Calculated properties

According to HSE06, Lu on Hf's site next to W on Hf's site in monoclinic HfO2 (P21/c) (in its lowest form at each charge) (remark: not checked against measurements) has a relaxation volume (charge -1, Fermi level at the valence band top) of 2.6 Å³ and a relaxation volume (charge -1, Fermi level at the conduction band bottom) of 2.5 Å³. At the DD-r2SCAN level, a Ga substitutional on Si complexed with a B substitutional on C in 4H-carborundum (minimum-energy configuration at every charge state) (remark: not checked against measurements) shows a relaxation volume (charge 0) of 8.9 Å³, a slope of the formation energy with tensile biaxial strain in the (001) plane (charge 0) of -187 meV/%, a slope of the formation energy with tensile strain under uniaxial stress along [100] (charge 0, minimum over orientations) of -150 meV/% and a slope of the formation energy with tensile strain under uniaxial stress along [100] (charge 0, maximum over orientations) of -37 meV/%. According to r2SCAN, a N substitutional on O complexed with a Mg substitutional on Al in θ-aluminium oxide (C2/m, No. 12) (minimum-energy configuration at every charge state) (remark: not checked against measurements) has a relaxation volume (charge 0) of 8.2 Å³, a slope of the formation energy with tensile biaxial strain in the (001) plane (charge 0) of -337 meV/% and a slope of the formation energy with tensile strain under uniaxial stress along [100] (charge 0) of -154 meV/%. According to HSE06, a Pt substitutional on Ga in zinc-blende gallium(III) arsenide (F$\bar{4}$3m, No. 216) (minimum-energy configuration at every charge state) (remark: the spin is unsure) has a relaxation volume (charge -1, Fermi level at the valence band top) of -0.6 Å³, a relaxation volume (charge -1, Fermi level at the conduction band bottom) of -19.3 Å³, a slope of the formation energy with tensile biaxial strain in the (001) plane (charge -1, Fermi level at the valence band top, minimum over orientations) of -36 meV/%, a slope of the formation energy with tensile biaxial strain in the (001) plane (charge -1, Fermi level at the valence band top, maximum over orientations) of 22 meV/%, a slope of the formation energy with tensile strain under uniaxial stress along [110] (charge -1, Fermi level at the valence band top, minimum over orientations) of -57 meV/% and a slope of the formation energy with tensile strain under uniaxial stress along [110] (charge -1, Fermi level at the valence band top, maximum over orientations) of 21 meV/%. At the r2SCAN level, Ca on Ga's site next to interstitial H in wurtzite GaN (P63mc) (in its lowest form at each charge) (remark: not checked against measurements) shows a relaxation volume (charge 0) of 13.1 Å³, a slope of the formation energy with tensile biaxial strain in the (001) plane (charge 0) of -275 meV/%, a slope of the formation energy with tensile strain under uniaxial stress along [100] (charge 0, minimum over orientations) of -99 meV/% and a slope of the formation energy with tensile strain under uniaxial stress along [100] (charge 0, maximum over orientations) of -90 meV/%.